Hf1 Mg1 Pd1 [P4/nmm, tetragonal] by GGA-PBEsol → formation energy per atom -0.53 eV/atom
P2 Sc3 Se2 [C2/m, monoclinic] by SevenNet-l3i5 (machine-learned potential) → formation energy per atom -1.43 eV/atom
As1 B4 Sb3 [I4̄2m, tetragonal] by PET-OMAD-S (machine-learned potential) → formation energy per atom 0.29 eV/atom
Ba3 Hf1 O9 Zr2 [P3̄m1, trigonal] by GGA-PBEsol → formation energy per atom -3.40 eV/atom
BaNiGe [Pnma] by SevenNet-0 (machine-learned potential) → formation energy per atom -0.49 eV/atom
Ga2 In2 S2 Se1 Te1 [Cm, monoclinic] by PBEsol+D3(BJ) → formation energy per atom -0.52 eV/atom
Nb2 O7 Sn2 [C2/m, monoclinic] by optPBE-vdW → formation energy per atom -2.35 eV/atom
Ba1 F6 Si1 [R3̄, rhombohedral] by DFT-LDA (remark: doubtful: it includes the strain energy of another functional's geometry) → formation energy per atom -3.82 eV/atom [measured: Ba1 F6 Si1 (R-3m): formation enthalpy = -705.6 kcal/mol (298 K)]
Hf1 K2 Na2 Te4 [C222, orthorhombic] by GGA-PBEsol → formation energy per atom -0.86 eV/atom
ScZr3Ge2 [P-4m2] by HSE (remark: doubtful: it includes the strain energy of another functional's geometry) → formation energy per atom -0.72 eV/atom
As1 Be1 Na1 [P4/nmm, tetragonal] by SCAN → formation energy per atom -0.49 eV/atom
Al1 Mg1 O4 Sc1 [Imma, orthorhombic] by OFR2 → formation energy per atom -3.16 eV/atom
Ag1 Hf1 Pt1 [I4mm, tetragonal] by MACE-MPA-0 (machine-learned potential) → formation energy per atom -0.67 eV/atom
H6 Ir1 Na1 Pb1 [P3m1, trigonal] by r²SCAN → formation energy per atom -0.17 eV/atom
Be1 S4 Zn3 [P4̄3m, cubic] by r²SCAN → formation energy per atom -1.03 eV/atom
ScAgCuSi [F-43m] by GGA-PBEsol → formation energy per atom -0.25 eV/atom
C1 Ir2 N3 Pt2 Sr4 [Fmmm, orthorhombic] by GGA-PBEsol → formation energy per atom -0.59 eV/atom
Ga3 In1 S4 Te2 [P1, triclinic] by HSE → formation energy per atom -0.63 eV/atom
Mn4Fe2AlPb [I4/mmm] by DFT-LDA (remark: doubtful: it relaxed to a cell whose proportions differ from the given one's by over 8%) → formation energy per atom 0.31 eV/atom
RhSn2 [Fm-3m] by r²SCAN → formation energy per atom -0.40 eV/atom
TaTi2S5Se [P3m1] by DFT-LDA → formation energy per atom -1.24 eV/atom
ScSeO3Cl [P21/m] by GGA-PBEsol → formation energy per atom -1.96 eV/atom
O6 Sc3 Y1 [R3̄, rhombohedral] by GGA-PBEsol → formation energy per atom -3.55 eV/atom
ZrTiTe6 [Pm] by r2SCAN+rVV10 → formation energy per atom -0.71 eV/atom